DFT results

transition-state theory on rev-vdW-DF2//r2SCAN+rVV10 (no better than guessing on published processes) run on bare Cu(111) surface relative to amorphous SiO2 with 4.1 OH nm⁻², initial uptake of (cyclopentadienyl)tris(dimethylamido)hafnium after the inhibitor trichloro(propyl)silane (100 Pa; a full layer wherever it stays), precursor at 10 Pa (remark: this method missed its lab check on sticking probabilities; first steps on ideal surfaces, not a film's selectivity; one patch of a glass that a learned potential made; the slab has a lower form; this approach missed its lab check on selectivity; uptake on Cu(111) is rough) finished: log10 of the Cu(111)/SiO2 uptake rate ratio at 150 °C = -1.6, log10 of the Cu(111)/SiO2 uptake rate ratio at 250 °C = -2.5, log10 of the Cu(111)/SiO2 uptake rate ratio at 350 °C = -3.1